Computed values

With DFT-PBEsol, we obtain for In3AuSr3Ge2 [P-62m] a lowest optical phonon frequency at Γ (imaginary shown as negative) of 69.21 cm⁻¹.
Calculations on the (110) surface of CuTeSe [P213] (8.9 Å film) with hybrid DFT (HSE06) yield a computed band gap Eg of 0.00 eV. In the lab, bulk CuTeSe (phase not stated) shows a band gap of 0 eV (a metal, no gap).
With DFT (r2SCAN), we obtain for Sb3AsN4O4 [P1] an effective mass of electrons of 0.48 m0.
Calculations on the (11-20) surface of Ti3AgS6 [R-3] (8.8 Å film) with DFT (r2SCAN) yield a mean NN distance of 2.367 Å, a slab thickness d between the centres of the outermost atoms of 8.457 Å and a shortest nearest-neighbor distance of 2.285 Å.
Calculations on a Nb2YB6(10-10) slab [P6/mmm] (t_film = 18.8 Å) with hybrid DFT (HSE06) yield a computed band gap Eg of 0.00 eV.
With DFT (r2SCAN), we obtain for a (110) film of Nb4VC5 (about 9 Å thick ({321} on the underlying cubic axes), with Ta for the outermost Nb) a work function φ of 3.70 eV.
Calculations on a neutral Al-on-Mg antisite (14-fold site) in CaMg8Al4 [C2/m] (26-atom cell, from the pure elements) with MACE-MPA-0 (machine-learned potential) yield an energy of formation of 0.12 eV.
With hybrid DFT (HSE06), we obtain for PbHgMg4Se4Te2 [Cm] a computed band gap Eg of 1.71 eV.